Calculated properties

According to transition-state theory on rev-vdW-DF2//r2SCAN+rVV10, the reaction N-SiH(NMe2)2* + N → N-SiH(NMe2)(NMeCH2)* + NH (hydrogen abstraction by a radical; following N-H* + SiH(NMe2)3 → N-SiH(NMe2)2* + HNMe2; the grafted Si is bonded to one NH of the surface) on β-Si3N4(0001) with 6.0 NH2 and 6.0 NH per nm² (1.50 nm² cell) (remark: not checked against measurements; the products lie above the transition state) has a base-10 logarithm of the forward reaction rate constant (s⁻¹) from the adsorbed complex at 300 °C of 10.7 and a base-10 logarithm of the forward reaction rate constant (s⁻¹) from the adsorbed complex at 400 °C of 11.1.

According to r2SCAN on HSE06 geometries, the complex formed by gallium incorporated on the tin sublattice and nitrogen incorporated on the oxygen sublattice in cassiterite (tin dioxide) (charge -1, spin 1/2, about C2v symmetry, nucleus: O with 3 Sn at 2.06 to 2.08 Å, 2.97 Å from the atom with the most spin, mean of 4 alike) (remark: in a test radical the isotropic part was over 25% off the all-electron value) has a ¹⁷O A_iso of -2.65 MHz and a ¹⁷O dipolar hyperfine coupling T (A∥ = a_iso + 2T) of -2.38 MHz.

According to PBEsol (partly with r2SCAN force constants) + T-matrix and Boltzmann transport, copper incorporated on the silicon sublattice in 4H-silicon carbide (4H polytype, Si(h) site, q = -2, 1 unpaired electron, no phonon-carrier scattering, defect concentration 1×10²⁰ cm⁻³, directionally averaged) (remark: the same calculation in r2SCAN missed its lab check on dopants that give free carriers; the defect's scattering is probably a little low; leaves out scattering by the defect's spin or reorientation; rough, as its electronic state depends on the k-points; sensitive to a small gap between the defect's levels) has a lattice thermal conductivity κL at 300 K including only the force-constant perturbation of the defect of 158 W/m·K.

According to DFT (LDA), AlN, layered hexagonal, buckling suppressed by constraint, cation-site dopants Mg (8.33%) and Hf (8.33%) (εxx = εyy = +1% referred to the wurtzite phase's (0001) plane, one SQS realization, Al40Mg4Hf4N48) (remark: not checked against measurements) has a ΔE vs. wurtzite film of 223.2 meV per formula unit.